Compound; System; Theory; Remark; Parent-crystal energy at the film's strain, referenced to the bulk monoclinic P21/c phase at zero strain [meV per cation]
vacuum-separated ZrO2 (001) slab containing 6 cation planes and constructed from the non-centrosymmetric orthorhombic structure (space group Pca2_1); polar axis: c, biaxial strain: +1.5%, adsorbates: none, face labels: by as-cut polarization; HSE06 on r²SCAN+rVV10 geometries; not checked against measurements; 86.6
a free-standing (010) film of 6 cation layers cut from antipolar orthorhombic (Pbca) Hf0.5Zr0.5O2; indexed on a 10.0 × 5.2 × 5.1 Å cell, Hf and Zr in alternate planes, at +3% biaxial strain, bare; r²SCAN on r²SCAN+rVV10 geometries; not checked against measurements; 105.8
a free-standing (111) film of 5 cation layers cut from non-polar orthorhombic (Pbcn) HfO2; indexed on a 4.9 × 5.7 × 5.2 Å cell, at -3% biaxial strain, bare; one-shot HSE06 on r²SCAN+rVV10 orbitals and geometries; not checked against measurements; 145.0